Calculated properties

With r2SCAN meta-GGA, we obtain for PdV$_2$CaO$_8$ (space group P$\bar{3}$, no. 147) (remark: doubtful: two programs disagree under PBEsol) a direction-averaged hole mass m$_h$ (harmonic mean) of 4.404 m_e.
With r2SCAN meta-GGA, we obtain for L12 TiPt3 (space group Pm-3m) (on the lattice of HfPt3) (remark: without LO-TO splitting) an ω$_{max}$(Γ) of 142 cm-1.
With r2SCAN meta-GGA, we obtain for RhZr$_2$Mg (space group P4mm, no. 99) (+1.5% uniaxial strain along [110]) a lowest Γ-point phonon frequency excluding acoustic modes (imaginary reported as negative) of 122.4 cm-1.
With HSE06 hybrid DFT, we obtain for RbHg4P2Bi (space group R-3m) a volume of 29.0 Å³ per atom.
Calculations on In$_2$MgSeS$_2$Te (space group P1, no. 1) with HSE06 hybrid DFT yield a theoretical minimum direct band gap of 2.202 eV.
With HISS, we obtain for Rh2IrSb (space group I4/mmm) a DOS within ~0.2 eV of E$_F$ of 0.845 states/eV per atom and an avg. Fermi velocity v$_F$ of 3.710 10⁵ m/s.
Calculations on Al$_2$NaS$_3$I (space group Cm, no. 8) (-0.75% biaxial strain in the (001) plane) with DFT (PBEsol) yield a strain energy of 0.595 meV atom⁻¹ and a mean biaxial stress (tension positive) of -0.491 GPa.
With EAM (force field), we obtain for AlAuNiZr (space group P$\bar{3}$m1, no. 164) a volume of 17.8 Å³ per atom.
Calculations on HgAgNaSiTe$_4$ (space group I$\bar{4}$, no. 82) with HISS yield an electron band mass of 0.15 m_e.
Calculations on FeRhTa (space group P6$_3$/mmc, no. 194) with HSE06 hybrid DFT (remark: without LO-TO splitting) yield an ω$_{max}$(Γ) of 295 cm-1.
Calculations on Ti$_2$CaO$_5$ (space group C2, no. 5) with r2SCAN meta-GGA yield a formation energy from the elements of -3.37 eV per atom.
Calculations on Pd$_2$PtHf (space group P4/mmm, no. 123) with HSE06 hybrid DFT yield a theoretical energy band gap of 0.00 eV.
Calculations on Ca2WO5 (space group C2/c) with r2SCAN meta-GGA yield a bulk modulus of 110 GPa.
With r2SCAN meta-GGA, we obtain for CaSc2Se4 (space group I422) (on the lattice of CaAl2Se4) a static dielectric constant ε$_0$ of 15.2.
Calculations on HfZrS$_3$Te (space group P3m1, no. 156) with vdW-DF2 yield a DOS within ~0.2 eV of E$_F$ of 0.257 states/eV per atom.
Calculations on GaAl2N3 (space group Imm2) (+1.5% uniaxial strain along [001]) with r2SCAN meta-GGA yield a strain energy of 1.383 meV atom⁻¹ and a uniaxial stress (tension positive) of 2.944 GPa.
Calculations on B$_6$P$_5$N (space group P$\bar{6}$2m, no. 189) with r2SCAN meta-GGA yield a direction-averaged hole mass m$_h$ (harmonic mean) of 0.246 m_e.
Calculations on InLa$_2$Si (space group Amm2, no. 38) with HSE06 hybrid DFT (remark: doubtful: it includes the strain energy of another functional's geometry) yield a formation energy from the elements of -0.70 eV per atom.
With r2SCAN+D3(BJ), we obtain for AuPS$_2$ (space group Pm, no. 6) (+2% biaxial strain in the (100) plane, other dimensions held) (remark: without LO-TO splitting) an ω$_{max}$(Γ) of 585 cm-1.
With DFT (PBEsol), we obtain for SrAuLiSi2 (space group I-4m2) a formation energy from the elements of -0.54 eV per atom.
Calculations on MgLaAg2Ga2 (space group P-3m1) with PET-MAD-S 1.6 (machine-learned potential) (remark: without LO-TO splitting) yield an ω$_{max}$(Γ) of 205 cm-1.
With DFT (PBEsol), we obtain for V4InSiC2 (space group P-6m2) (on the lattice of V4InGaC2) an electron-phonon resistivity at 300 K of 29.3 μΩ cm.
Calculations on LiKTe (space group P4/nmm, no. 129) with PBEsol+D3(BJ) (remark: doubtful) yield a direction-averaged hole mass m$_h$ (harmonic mean) of 0.584 m_e.
Calculations on YNaSTe (space group R3m) (on the lattice of YInSTe) with HSE06 hybrid DFT yield a lowest Γ-point phonon frequency excluding acoustic modes (imaginary reported as negative) of 66.24 cm-1.